First-principles data

formula & space group & case & theory & surface energy γ [J/m^2] \\
\hline
Cu$_2$Ni$_3$Sc & No. 198 & (2 1 0)-oriented surface & DFT-r2SCAN & 2.12 \\